Simulation summary

## bixbyite indium oxide, Ga–Zn defect pair (Ga_In–Zn_In), charge 0, spin 1/2, on the In site with 6 O at a mean 2.18 Å and the In site with 6 O at a mean 2.19 Å, about C1 symmetry, nucleus: O with 1 Ga at 1.97 Å and 2 In at 2.20 to 2.23 Å, 2.74 Å from the atom with the most spin
HSE06 results
remark: a lower, rearranged state exists
p-projected spin magnetization within the atom's PAW sphere: 0.048 electrons

## hafnium silicate (HfSiO4) (I4_1/amd), Cu at the Hf position, charge -1, spin 1, about C2v symmetry, nucleus: O with 1 Si at 1.63 Å, 1 Cu at 1.99 Å and 1 Hf at 2.26 Å, 1.99 Å from the atom with the most spin, mean of 2 alike
HSE06 results
p-projected spin magnetization within the atom's PAW sphere: 0.094 electrons

## sapphire (alumina), Y–O defect pair (Y_Al–O_i), charge -1, spin 1/2, about C1 symmetry, nucleus: O with 2 Al at 1.85 Å, 1 O at 1.86 Å and 1 Y at 2.18 Å, part of the defect, 1.86 Å from the atom with the most spin
HSE06 results
remark: this charge is never the stable one
p-projected spin magnetization within the atom's PAW sphere: 0.377 electrons

## anatase titanium dioxide, Al–F defect pair (Al_Ti–F_O), charge +1, spin 1/2, about C1 symmetry, nucleus: Ti with 6 O at 1.88 to 2.28 Å, 2.28 Å from the atom with the most spin
HSE06 results
remark: a lower, rearranged state exists
p-projected spin magnetization within the atom's PAW sphere: -0.002 electrons
N_d↑ − N_d↓ in the atom's PAW sphere: -0.009 electrons

## magnesium oxide (MgO), Ga–vacancy defect pair (Ga_Mg–v_Mg), charge 0, spin 1/2, about Cs symmetry, nucleus: O with 5 Mg at 2.13 to 2.23 Å, with the most spin
HSE06 results
remark: HSE06, which gave the structure, may spread the hole too far
p-projected spin magnetization within the atom's PAW sphere: 0.621 electrons

## aluminum nitride (AlN), Ga–Li defect pair (Ga_Al–Li_Al), charge 0, spin 1, about Cs symmetry, nucleus: Li with 4 N at 1.90 to 2.27 Å, part of the defect, 2.21 Å from the atom with the most spin
HSE06 results
p-projected spin magnetization within the atom's PAW sphere: 0.007 electrons

## monoclinic hafnium oxide, La–Nb defect pair (La_Hf–Nb_Hf), charge +1, spin 1/2, about C1 symmetry, nucleus: O with 2 Hf at 2.04 to 2.09 Å, 1 O at 2.09 Å and 1 La at 2.35 Å, 2.09 Å from the atom with the most spin
HSE06 results
p-projected spin magnetization within the atom's PAW sphere: 0.409 electrons

## HZO (HfZrO4) (Pc), Sc–Ti defect pair (Sc_Hf–Ti_Hf), polar orthorhombic phase, Hf and Zr in alternate (001) planes, charge 0, spin 1/2, about C1 symmetry, nucleus: O with 1 Sc at 2.16 Å, 1 Ti at 2.16 Å, 1 Zr at 2.28 Å and 2 O at 2.40 to 2.48 Å, with the most spin
HSE06 results
remark: a lower, rearranged state exists
p-projected spin magnetization within the atom's PAW sphere: 0.646 electrons

## monoclinic zirconia (P2_1/c), Tc at the Zr position, charge -3, spin 1, about C1 symmetry, nucleus: O with 1 Tc at 2.07 Å and 3 Zr at 2.09 to 2.25 Å, 2.07 Å from the atom with the most spin
HSE06 results
remark: this charge is never the stable one; the ground state is unsure
p-projected spin magnetization within the atom's PAW sphere: 0.031 electrons

## β-gallium oxide (C2/m), Be–Be defect pair (Be_Ga–Be_Ga), charge -1, spin 1/2, on the Ga site with 4 O at a mean 1.84 Å and the Ga site with 4 O at a mean 1.84 Å, about Cs symmetry, nucleus: O with 3 Ga at 1.84 to 1.94 Å, 2.64 Å from the atom with the most spin
HSE06 results
p-projected spin magnetization within the atom's PAW sphere: 0.051 electrons

## cubic yttrium oxide, Al–Al defect pair (Al_Y–Al_Y), charge -1, spin 1/2, on the Y site with 6 O at a mean 2.28 Å and the Y site with 6 O at a mean 2.28 Å, about C1 symmetry, nucleus: O with 1 Al at 1.86 Å and 3 Y at 2.37 to 2.40 Å, 2.4 Å from the atom with the most spin
HSE06 results
p-projected spin magnetization within the atom's PAW sphere: 0.007 electrons

## hexagonal La2O3 (P-3m1), vacancy of O, charge -2, spin 1, on the O site with 4 La at a mean 2.39 Å, about C3v symmetry, nucleus: O with 4 La at 2.35 to 2.48 Å, 8.49 Å from the atom with the most spin
HSE06 results
p-projected spin magnetization within the atom's PAW sphere: -0.001 electrons

## α-quartz silica, Ge–S defect pair (Ge_Si–S_O), charge +1, spin 1/2, about C1 symmetry, nucleus: O with 2 Si at 1.62 Å, 2.88 Å from the atom with the most spin
HSE06 results
p-projected spin magnetization within the atom's PAW sphere: 0.022 electrons

## β-silicon nitride, Mg–P defect pair (Mg_Si–P_Si), charge 0, spin 1/2, about C1 symmetry, nucleus: N with 2 Si at 1.74 Å and 1 Mg at 2.00 Å, with the most spin
HSE06 results
p-projected spin magnetization within the atom's PAW sphere: 0.490 electrons

## zinc oxide (ZnO), Tc at the Zn position, charge +2, spin 1/2, about Cs symmetry, nucleus: O with 1 Tc at 1.84 Å and 3 Zn at 2.08 to 2.19 Å, 1.84 Å from the atom with the most spin
HSE06 results
remark: the ground state is unsure
p-projected spin magnetization within the atom's PAW sphere: 0.056 electrons